Simulation summary

compound; case; functional; remark; result
CF3(a) → CF2(a) + F(a) on the Co(0001) facet; -; r2SCAN+rVV10//rev-vdW-DF2; the same calculation in rev-vdW-DF2 missed its lab check; activation barrier from the adsorbed reactant 0.19 eV
elementary step SiH2OC(CH3)(CHC(CH3)(O))(ads) → acac(ads) + SiH2(ads) on the Cu(111) surface; acac: acetylacetonate; RPBE//rev-vdW-DF2; -; activation barrier from the adsorbed reactant 0.96 eV
elementary step Rh(cyclo[CCHCHCHCH])(ads) → Rh(ads) + cyclo[CCHCHCHCH](ads) on the Rh(211) surface; -; rev-vdW-DF2; this method missed its lab check; activation barrier from the adsorbed reactant 0.95 eV
the reaction CH3C(O)CHC(CH2)O* → CH3C(O)CHCCH2* + O* on Mo(321); -; r2SCAN+rVV10//rev-vdW-DF2; the same calculation in rev-vdW-DF2 missed its lab check; activation barrier from the adsorbed reactant 0.81 eV
CCCHO(a) → CCCO(a) + H(a) on the Ru(10-15) facet; -; RPBE//rev-vdW-DF2; -; activation barrier from the adsorbed reactant 0.46 eV
decomposition of surface-bound CH2CCCCH2 to CH2CC* and CH2C* on Ru/Si-terminated CsCl-type RuSi (110); -; optB88-vdW//rev-vdW-DF2; the same calculation in rev-vdW-DF2 missed its lab check; "activation barrier from the adsorbed reactant 0.74 eV; energy of the transition state relative to the gas-phase reactant -1.55 eV"
Al–H bond cleavage in adsorbed AlH on Ir(111), leaving Al* and H*; -; rev-vdW-DF2; "this method missed its lab check; an earlier saddle may be higher"; activation barrier from the adsorbed reactant 0.14 eV
reaction cyclo[C(CH2CH3)CH2CH2CHCH]* → EtCpH* + H* on Ni(111); EtCpH: 1-ethylcyclopentadiene; r2SCAN+rVV10//rev-vdW-DF2; the same calculation in rev-vdW-DF2 missed its lab check; activation barrier from the adsorbed reactant 0.40 eV